At the DFT (r2SCAN) level, an O atom (bonded to 1 In, 1 Ga and 1 Zn; 3.09 Å from the defect) at an O vacancy holding one H (charge +1; as H on metal; the missing O was bonded to 1 In, 1 Ga and 2 Zn; nearest metals Ga at 1.9 Å, Zn at 2.0 Å, In at 2.3 Å, Zn at 2.6 Å and Ga at 3.5 Å) in InGaZnO4 (amorphous, low density, 5.53 g/cm³) (remark: not checked against measurements; a learned potential made the glass; without the cell's charged background, about 0.2 eV higher per unit of positive charge; with the core hole its sign may differ) shows an initial-state O 1s core-level binding energy shift relative to the O average in the defect-free film of 0.14 eV and an initial-state contribution to the O 1s binding energy shift, referenced to the same atom with no defect present of 0.16 eV.